Simulation summary

Compound	Symmetry	Case	Functional	Remark	Substitutional energy [eV]
Pt2Ag3	R-3m	Cu substituting for Ag (next to 6 Ag and 6 Pt), 1 in 21	r2SCAN	-	0.03
La₂Ir₃CuP₄	No. 21	Mn(Ir) defect (4-fold site), 1 out of 9	r2SCAN+rVV10	doubtful: it includes the strain energy of another functional's geometry	-0.16
Zr₅Sn₃P	No. 193	Bi(P) defect, 1 out of 4	r2SCAN	-	3.46
stannite Cu₂HgSiTe₄	No. 121	Sb(Si) defect, 1 out of 5	r2SCAN+SOC	doubtful	0.71
Sc5Hf3N8	R-3m	O substituting for N (next to 3 Hf and 3 Sc), 1 in 16	HSE06	-	-1.35
Hf₃Si₂	No. 127	Fe(Hf) defect (6-fold site), 1 out of 18	HSE06	-	2.35
HfMoSb4	Cm	Sn substituting for Sb (next to 3 Hf and 2 Mo), 1 in 32	BEEF-vdW	doubtful: it includes the strain energy of another functional's geometry	0.49
Sc2PbZrO6	Pmn21	S substituting for O (site 1 of 4), 1 in 24	OFR2	doubtful: it includes the strain energy of another functional's geometry	3.48